First-principles data

BN (space group F-43m), Be on B's site next to a vacancy of B, in its lowest form at each charge by DFT-HSE06 (remark: the pair may not be bound; not checked against measurements) → (-1/-2) charge transition level above the VBM at -1.5% hydrostatic volume change 2.787 eV, (-1/-2) charge transition level above the VBM at +1.5% hydrostatic volume change 2.731 eV, charge transition level ε(-1/-2) relative to the VBM at -2% biaxial strain in the (001) plane, most favorable defect orientation 2.602 eV, charge transition level ε(-1/-2) relative to the VBM at +2% biaxial strain in the (001) plane, most favorable defect orientation 2.457 eV, (-1/-2) charge transition level above the VBM at -1% strain under uniaxial stress along [110], most favorable defect orientation 2.702 eV, (-1/-2) charge transition level above the VBM at +1% strain under uniaxial stress along [110], most favorable defect orientation 2.644 eV
4H-silicon carbide, Be–F defect pair (Be(Si)–F(i)), most stable configuration of each charge state by DFT-HSE06 (remark: not checked against measurements) → (0/-1) charge transition level above the VBM at -1.5% hydrostatic volume change 1.039 eV, (0/-1) charge transition level above the VBM at +1.5% hydrostatic volume change 1.072 eV, defect level E(0/-1) − E_v, (001) biaxial strain of -2% 0.819 eV, defect level E(0/-1) − E_v, (001) biaxial strain of +2% 1.188 eV, (0/-1) charge transition level above the VBM at -1% strain under uniaxial stress along [100], most favorable defect orientation 0.967 eV
cubic diamond (carbon), B–S defect pair (B(C)–S(C)), most stable configuration of each charge state by DFT-HSE06 → (+1/0) charge transition level above the VBM at -1.5% hydrostatic volume change 3.834 eV, (+1/0) charge transition level above the VBM at +1.5% hydrostatic volume change 3.778 eV, charge transition level ε(+1/0) relative to the VBM at -2% biaxial strain in the (001) plane, most favorable defect orientation 3.583 eV, charge transition level ε(+1/0) relative to the VBM at +2% biaxial strain in the (001) plane, most favorable defect orientation 3.200 eV, (+1/0) charge transition level above the VBM at -1% strain under uniaxial stress along [110], most favorable defect orientation 3.732 eV, (+1/0) charge transition level above the VBM at +1% strain under uniaxial stress along [110], most favorable defect orientation 3.553 eV
cubic boron arsenide, Si–H defect pair (Si(As)–H(i)), most stable configuration of each charge state by DFT-HSE06 (remark: the pair may not be bound; a charge isn't stable at this strain; not checked against measurements) → (0/-2) charge transition level above the VBM at -1.5% hydrostatic volume change 1.816 eV, charge transition level ε(0/-2) relative to the VBM at -2% biaxial strain in the (001) plane, most favorable defect orientation 1.716 eV, (0/-2) charge transition level above the VBM at -1% strain under uniaxial stress along [110], most favorable defect orientation 1.743 eV, (0/-2) charge transition level above the VBM at +1% strain under uniaxial stress along [110], most favorable defect orientation 1.766 eV
β-silicon nitride, C–Mg defect pair (C(N)–Mg(Si)), most stable configuration of each charge state by DFT-HSE06 (remark: the pair may not be bound; the supercell may bias an open shell's anisotropy; its two charges lie on unlike sites or axes; not checked against measurements) → (-1/-2) charge transition level above the VBM at -1.5% hydrostatic volume change 2.827 eV, (-1/-2) charge transition level above the VBM at +1.5% hydrostatic volume change 2.639 eV, defect level E(-1/-2) − E_v, (001) biaxial strain of -2% 2.559 eV, defect level E(-1/-2) − E_v, (001) biaxial strain of +2% 2.976 eV, (-1/-2) charge transition level above the VBM at -1% strain under uniaxial stress along [100], most favorable defect orientation 2.711 eV, (-1/-2) charge transition level above the VBM at +1% strain under uniaxial stress along [100], most favorable defect orientation 2.760 eV
CuAu-I ordered InGaAs2 (space group P-4m2), Pt on Ga's site, an ordered alloy, in its lowest form at each charge by DFT-HSE06 (remark: not checked against measurements) → (0/-1) charge transition level above the VBM at -1.5% hydrostatic volume change 0.462 eV, (0/-1) charge transition level above the VBM at +1.5% hydrostatic volume change 0.465 eV, defect level E(0/-1) − E_v, (001) biaxial strain of -2% 0.466 eV, defect level E(0/-1) − E_v, (001) biaxial strain of +2% 0.427 eV, Fermi level above E_V at which the stable charge state changes between 0 and -1, for the lowest-energy defect orientation at -1% strain under uniaxial stress along [100], indexed on the tetragonal cell 0.461 eV, Fermi level above E_V at which the stable charge state changes between 0 and -1, for the lowest-energy defect orientation at +1% strain under uniaxial stress along [100], indexed on the tetragonal cell 0.460 eV
monoclinic zirconia, Ti–vacancy defect pair (Ti(Zr)–V(O)), most stable configuration of each charge state by DFT-HSE06 (remark: the supercell may bias an open shell's anisotropy; not checked against measurements) → (+1/0) charge transition level above the VBM at -1.5% hydrostatic volume change 4.191 eV, (+1/0) charge transition level above the VBM at +1.5% hydrostatic volume change 4.213 eV, defect level E(+1/0) − E_v, (001) biaxial strain of -2% 4.322 eV, defect level E(+1/0) − E_v, (001) biaxial strain of +2% 4.137 eV, (+1/0) charge transition level above the VBM at -1% strain under uniaxial stress along [100] 4.219 eV, (+1/0) charge transition level above the VBM at +1% strain under uniaxial stress along [100] 4.173 eV
aluminum nitride, Ga–N defect pair (Ga(Al)–N(i)), most stable configuration of each charge state by DFT-HSE06 (remark: not checked against measurements) → (+2/+1) charge transition level above the VBM at -1.5% hydrostatic volume change 0.646 eV, (+2/+1) charge transition level above the VBM at +1.5% hydrostatic volume change 0.682 eV, defect level E(+2/+1) − E_v, (001) biaxial strain of -2% 0.899 eV, defect level E(+2/+1) − E_v, (001) biaxial strain of +2% 0.464 eV, (+2/+1) charge transition level above the VBM at -1% strain under uniaxial stress along [100], most favorable defect orientation 0.675 eV, (+2/+1) charge transition level above the VBM at +1% strain under uniaxial stress along [100], most favorable defect orientation 0.610 eV
indium phosphide, Mg–P defect pair (Mg(In)–P(In)), most stable configuration of each charge state by DFT-HSE06 → (+1/0) charge transition level above the VBM at -1.5% hydrostatic volume change 1.245 eV, (+1/0) charge transition level above the VBM at +1.5% hydrostatic volume change 1.195 eV, charge transition level ε(+1/0) relative to the VBM at -2% biaxial strain in the (001) plane, most favorable defect orientation 1.158 eV, charge transition level ε(+1/0) relative to the VBM at +2% biaxial strain in the (001) plane, most favorable defect orientation 1.056 eV, (+1/0) charge transition level above the VBM at -1% strain under uniaxial stress along [110], most favorable defect orientation 1.147 eV, (+1/0) charge transition level above the VBM at +1% strain under uniaxial stress along [110], most favorable defect orientation 1.155 eV
β-Ga2O3 (space group C2/m), Ca on Ga's site next to Fe on Ga's site, in its lowest form at each charge by DFT-HSE06 (remark: the supercell may bias an open shell's anisotropy; not checked against measurements) → (0/-1) charge transition level above the VBM at -1.5% hydrostatic volume change 1.344 eV, (0/-1) charge transition level above the VBM at +1.5% hydrostatic volume change 1.228 eV, defect level E(0/-1) − E_v, (001) biaxial strain of -2% 1.353 eV, defect level E(0/-1) − E_v, (001) biaxial strain of +2% 1.139 eV, (0/-1) charge transition level above the VBM at -1% strain under uniaxial stress along [100] 1.264 eV, (0/-1) charge transition level above the VBM at +1% strain under uniaxial stress along [100] 1.305 eV
cubic yttrium oxide, Zr–Zr defect pair (Zr(Y)–Zr(Y)), most stable configuration of each charge state by DFT-HSE06 (remark: the pair may not be bound; not checked against measurements) → (+2/0) charge transition level above the VBM at -1.5% hydrostatic volume change 4.877 eV, (+2/0) charge transition level above the VBM at +1.5% hydrostatic volume change 4.812 eV, charge transition level ε(+2/0) relative to the VBM at -2% biaxial strain in the (001) plane, most favorable defect orientation 4.845 eV, charge transition level ε(+2/0) relative to the VBM at +2% biaxial strain in the (001) plane, most favorable defect orientation 4.729 eV, (+2/0) charge transition level above the VBM at -1% strain under uniaxial stress along [110], most favorable defect orientation 4.841 eV, (+2/0) charge transition level above the VBM at +1% strain under uniaxial stress along [110], most favorable defect orientation 4.824 eV
alpha-quartz silica, Ge–Mg defect pair (Ge(Si)–Mg(Si)), most stable configuration of each charge state by DFT-HSE06 (remark: the supercell may bias an open shell's anisotropy; depends on the cell's size; its two charges lie on unlike sites or axes; not checked against measurements) → (0/-1) charge transition level above the VBM at -1.5% hydrostatic volume change 2.285 eV, (0/-1) charge transition level above the VBM at +1.5% hydrostatic volume change 2.365 eV, defect level E(0/-1) − E_v, (001) biaxial strain of -2% 2.195 eV, defect level E(0/-1) − E_v, (001) biaxial strain of +2% 2.479 eV, (0/-1) charge transition level above the VBM at -1% strain under uniaxial stress along [100], most favorable defect orientation 2.313 eV, (0/-1) charge transition level above the VBM at +1% strain under uniaxial stress along [100], most favorable defect orientation 2.378 eV
silicon, Sb–vacancy pair (Sb(Si)–V(Si)), most stable configuration of each charge state by DFT-HSE06 (remark: the spin is unsure) → (0/-1) charge transition level above the VBM at -1.5% hydrostatic volume change 0.759 eV, (0/-1) charge transition level above the VBM at +1.5% hydrostatic volume change 0.823 eV, (0/-1) charge transition level above the VBM at -1% strain under uniaxial stress along [110], most favorable defect orientation 0.770 eV, (0/-1) charge transition level above the VBM at +1% strain under uniaxial stress along [110], most favorable defect orientation 0.722 eV
HfSiO4 (space group I41/amd), Ni on Hf's site, in its lowest form at each charge by DFT-HSE06 (remark: the supercell may bias an open shell's anisotropy; not checked against measurements) → (0/-1) charge transition level above the VBM at -1.5% hydrostatic volume change 0.948 eV, (0/-1) charge transition level above the VBM at +1.5% hydrostatic volume change 1.178 eV, defect level E(0/-1) − E_v, (001) biaxial strain of -2% 0.996 eV, defect level E(0/-1) − E_v, (001) biaxial strain of +2% 1.148 eV, (0/-1) charge transition level above the VBM at -1% strain under uniaxial stress along [100], most favorable defect orientation 1.055 eV, (0/-1) charge transition level above the VBM at +1% strain under uniaxial stress along [100], most favorable defect orientation 1.090 eV
baddeleyite-type hafnium oxide, Ca–Ti defect pair (Ca(Hf)–Ti(Hf)), most stable configuration of each charge state by DFT-HSE06 (remark: the pair may not be bound; the supercell may bias an open shell's anisotropy; its two charges lie on unlike sites or axes; not checked against measurements) → (-2/-3) charge transition level above the VBM at -1.5% hydrostatic volume change 4.464 eV, (-2/-3) charge transition level above the VBM at +1.5% hydrostatic volume change 4.318 eV, defect level E(-2/-3) − E_v, (001) biaxial strain of -2% 4.668 eV, defect level E(-2/-3) − E_v, (001) biaxial strain of +2% 4.145 eV, (-2/-3) charge transition level above the VBM at -1% strain under uniaxial stress along [100] 4.438 eV, (-2/-3) charge transition level above the VBM at +1% strain under uniaxial stress along [100] 4.323 eV
gallium arsenide, interstitial Ta atom, most stable configuration of each charge state by DFT-HSE06 → (+2/+1) charge transition level above the VBM at -1.5% hydrostatic volume change 0.875 eV, (+2/+1) charge transition level above the VBM at +1.5% hydrostatic volume change 0.909 eV, charge transition level ε(+2/+1) relative to the VBM at -2% biaxial strain in the (001) plane, most favorable defect orientation 0.738 eV, charge transition level ε(+2/+1) relative to the VBM at +2% biaxial strain in the (001) plane, most favorable defect orientation 0.746 eV, (+2/+1) charge transition level above the VBM at -1% strain under uniaxial stress along [110], most favorable defect orientation 0.812 eV, (+2/+1) charge transition level above the VBM at +1% strain under uniaxial stress along [110], most favorable defect orientation 0.853 eV
alpha-alumina, F–Y defect pair (F(O)–Y(Al)), most stable configuration of each charge state by DFT-HSE06 (remark: its two charges lie on unlike sites or axes; not checked against measurements) → (+1/-1) charge transition level above the VBM at -1.5% hydrostatic volume change 7.067 eV, (+1/-1) charge transition level above the VBM at +1.5% hydrostatic volume change 6.959 eV, defect level E(+1/-1) − E_v, (001) biaxial strain of +2% 6.657 eV, (+1/-1) charge transition level above the VBM at -1% strain under uniaxial stress along [100], most favorable defect orientation 7.010 eV, (+1/-1) charge transition level above the VBM at +1% strain under uniaxial stress along [100], most favorable defect orientation 6.936 eV
bixbyite indium oxide (space group #206), Ga–Mo defect pair (Ga(In)–Mo(In)), most stable configuration of each charge state by DFT-HSE06 (remark: the supercell may bias an open shell's anisotropy; its two charges lie on unlike sites or axes; not checked against measurements) → (+3/+2) charge transition level above the VBM at -1.5% hydrostatic volume change 1.563 eV, (+3/+2) charge transition level above the VBM at +1.5% hydrostatic volume change 1.711 eV, charge transition level ε(+3/+2) relative to the VBM at -2% biaxial strain in the (001) plane, most favorable defect orientation 1.478 eV, charge transition level ε(+3/+2) relative to the VBM at +2% biaxial strain in the (001) plane, most favorable defect orientation 1.690 eV, (+3/+2) charge transition level above the VBM at -1% strain under uniaxial stress along [110], most favorable defect orientation 1.634 eV, (+3/+2) charge transition level above the VBM at +1% strain under uniaxial stress along [110], most favorable defect orientation 1.664 eV
wurtzite GaN (space group P63mc), Ca on Ga's site next to F on N's site, in its lowest form at each charge by DFT-HSE06 (remark: not checked against measurements) → (+1/-1) charge transition level above the VBM at -1.5% hydrostatic volume change 3.137 eV, defect level E(+1/-1) − E_v, (001) biaxial strain of -2% 2.930 eV, (+1/-1) charge transition level above the VBM at -1% strain under uniaxial stress along [100], most favorable defect orientation 3.046 eV, (+1/-1) charge transition level above the VBM at +1% strain under uniaxial stress along [100], most favorable defect orientation 3.108 eV
zinc-blende SiGe, Sn–vacancy defect pair (Sn(Ge)–V(Si)), ordered alloy, lowest-energy configuration for each charge state by DFT-HSE06 (remark: the spin is unsure; not checked against measurements) → (0/-1) charge transition level above the VBM at -1.5% hydrostatic volume change 0.458 eV, (0/-1) charge transition level above the VBM at +1.5% hydrostatic volume change 0.485 eV, charge transition level ε(0/-1) relative to the VBM at -2% biaxial strain in the (001) plane, most favorable defect orientation 0.244 eV, charge transition level ε(0/-1) relative to the VBM at +2% biaxial strain in the (001) plane, most favorable defect orientation 0.267 eV, (0/-1) charge transition level above the VBM at -1% strain under uniaxial stress along [110], most favorable defect orientation 0.380 eV, (0/-1) charge transition level above the VBM at +1% strain under uniaxial stress along [110], most favorable defect orientation 0.399 eV
calcium fluoride (space group #225), La–O defect pair (La(Ca)–O(F)), most stable configuration of each charge state by DFT-HSE06 (remark: the supercell may bias an open shell's anisotropy; not checked against measurements) → (+1/0) charge transition level above the VBM at -1.5% hydrostatic volume change 3.007 eV, (+1/0) charge transition level above the VBM at +1.5% hydrostatic volume change 3.033 eV, charge transition level ε(+1/0) relative to the VBM at -2% biaxial strain in the (001) plane, most favorable defect orientation 2.976 eV, charge transition level ε(+1/0) relative to the VBM at +2% biaxial strain in the (001) plane, most favorable defect orientation 3.019 eV, (+1/0) charge transition level above the VBM at -1% strain under uniaxial stress along [110], most favorable defect orientation 3.016 eV, (+1/0) charge transition level above the VBM at +1% strain under uniaxial stress along [110], most favorable defect orientation 3.021 eV